| Compound | Symmetry | System | Functional | Remark | ΔE_sub [eV] |
|---|---|---|---|---|---|
| Pt2TiMgSr | I-4m2 | calcium at the magnesium position, 1 in 5 | optB88-vdW | doubtful: it includes the strain energy of another functional's geometry | 0.48 |
| plutonium trichloride (PuCl3) | P63/m | calcium at the plutonium position, 1 in 6 | PBEsol | doubtful | 0.03 |
| zinc-blende InSb | F-43m | Co substituting for In, 1 in 16 | MACE-MPA-0 (machine-learned potential) | - | 1.37 |
| Al3FeTi3Si2 | P31m | gallium at the silicon position, 1 in 6 | HSE06 | doubtful: the cell isn't fully relaxed | 0.24 |
| Al11RuY | C2/m | strontium at the yttrium position, 1 in 4 | HSE06 | - | 0.73 |
| Cu4RbSe3 | P4/mmm | zinc at the copper position, 1 in 16 | PBEsol | - | -0.57 |
| Ti2As | P31m | Ta substituting for Ti (11-fold site), 1 in 18 | r²SCAN | - | 0.90 |
| ringwoodite (magnesium orthosilicate) | - | tin at the magnesium position, 1 in 16 | MS-B86bl | doubtful: it includes the strain energy of another functional's geometry | 6.28 |
| CuRbO2 | C2/c | barium at the rubidium position, 1 in 8 | HSE06 | doubtful: it includes the strain energy of another functional's geometry | -2.65 |
| FeIrCaGe2 | I-4m2 | zinc at the iron position, 1 in 5 | PBEsol | - | 0.14 |
| Al2Ti3 | R-3m | tantalum at the titanium position (next to 6 Al and 8 Ti), 1 in 21 | r²SCAN | - | 0.45 |
| Ni3CoNb2 | P63/mmc | ruthenium at the cobalt position, 1 in 6 | optPBE-vdW | doubtful: it includes the strain energy of another functional's geometry | 0.01 |
| AgIn5Te8 | P-42m | As substituting for Te (next to 3 In), 1 in 16 | LDA | doubtful: it includes the strain energy of another functional's geometry | 0.63 |
| ThSiSe | I4/mmm | nickel at the silicon position, 1 in 10 | HSE06 | doubtful | 0.78 |
| SnSiO4 | Cmmm | Br substituting for O (3-fold site), 1 in 16 | MACE-MPA-0+D3(BJ) (machine-learned potential) | - | 5.34 |
| platinum pernitride (PtN2) | Pa-3 | nickel at the nitrogen position, 1 in 16 | rVV10 | doubtful: it includes the strain energy of another functional's geometry | 3.36 |
| AlAuS2 | Ibam | mercury at the aluminum position, 1 in 8 | r²SCAN-L | doubtful: it includes the strain energy of another functional's geometry | 3.44 |
| ordered Mg0.25Cd0.25Zn0.5Se | Cm | antimony at the selenium position (next to 1 Cd, 1 Mg and 2 Zn), 1 in 16 | r²SCAN | - | 2.83 |
| ZrSe3 | P21/m | Ge substituting for Se (site 2 of 3), 1 in 24 | r²SCAN+rVV10 | - | 1.36 |
| RhSrPF | P4/nmm | sulfur at the phosphorus position, 1 in 8 | PBEsol | - | 0.07 |
| Fe5Ge3 | P63/mcm | Al substituting for Fe (8-fold site), 1 in 20 | HSE06 | - | 0.42 |
| NbAlSrO5 | C2/c | tin at the niobium position, 1 in 4 | r²SCAN | - | 6.43 |
| D024 ZrPt3 | P63/mmc | Ta substituting for Zr (site 2 of 2), 1 in 8 | PET-OMat-S (machine-learned potential) | - | 1.65 |
| Au3RbSi | R3 | lead at the silicon position, 1 in 7 | SevenNet-l3i5 (machine-learned potential) | - | 0.26 |